First-principles data

## monoclinic Ge7C (#12), +2.25% biaxial strain parallel to (001), zero out-of-plane strain
GFN1-xTB (tight binding) results
D(E) averaged from about 0.4 eV below to about 0.4 eV above EF: 0.114 states/eV per atom
strain energy per atom: 11.55 meV per atom
average in-plane stress (σxx + σyy)/2 (tensile > 0): 3.638 GPa

## hexagonal InLiC12 (#191)
DFT-PBE results
D(E) averaged from about 0.4 eV below to about 0.4 eV above EF: 0.246 states/eV per atom
elastic tensor component C11: 570.5 GPa
elastic tensor component C12: 91.32 GPa
elastic tensor component C13: 2.36 GPa
elastic tensor component C33: -0.30 GPa
elastic tensor component C44: 0.00 GPa